Simulation summary

compound	symmetry	system	functional	remark	result
trigonal Ta₁₀Ga₆C (tantalum gallium carbide)	P3̄1m	neutral vacancy on the Ta sublattice (V_Ta) (site 2 of 3), 34-atom cell, μ_i = μ_i(pure element)	GGA-PBEsol	-	formation energy 1.81 eV
tetragonal Ca₂PdZn₇ intermetallic	P4̄m2	neutral vacancy on the Zn sublattice (V_Zn) (site 5 of 5), 30-atom cell, μ_i = μ_i(pure element)	PET-OMat-S (machine-learned potential)	-	formation energy 0.67 eV
tetragonal YCuSb₂ (yttrium copper antimonide)	P4/nmm	(100) slab, 8.5 Å thick film	HSE	doubtful: it includes the strain energy of another functional's geometry	surface energy 0.87 J/m²
MoNi4	I4/m	(101) surface, 11.9 Å film	GGA-PBEsol	-	surface energy 3.11 J/m²
orthorhombic Mg₂Si (dimagnesium silicide)	Pnma	Sn substitutional on Mg (Sn_Mg) (12-fold site), 1-in-16 replacement	r2SCAN+SOC	doubtful: it includes the strain energy of another functional's geometry	substitution energy 1.00 eV
In2GaP2As	Cm	neutral Ga vacancy, 36-atom cell, from the pure elements	AM05	doubtful: it includes the strain energy of another functional's geometry	formation energy 3.94 eV
Cs2GeSe4	P-1	neutral Cs vacancy (site 1 of 2), 28-atom cell, from the pure elements	GGA-PBEsol	-	formation energy 3.56 eV
tetragonal B₂CNiRhY	I4̄m2	neutral C interstitial (Cᵢ), calculated in a cell of 30 atoms	HSE	-	density of states within about 0.4 eV of the Fermi level 0.212 states/eV per atom
Sn4S3Se3Te2	Pm	As substituting for S (site 3 of 3), 1 in 6	rVV10	-	density of states within about 0.4 eV of the Fermi level 0.341 states/eV per atom
AlSnS2	R-3m	(11-20) surface, 6.9 Å film	HSE	-	work function 5.68 eV
monoclinic Hg₄Mg₆S₂Se₇Te	Pm	-	r2SCANh	-	theoretical band gap 0.63 eV
hexagonal Ni₃C (trinickel carbide)	P6₃22	neutral C interstitial (Cᵢ), in the nickel-rich limit, using a cell of 24 atoms	MACE-MPA-0 (machine-learned potential)	-	formation energy 1.20 eV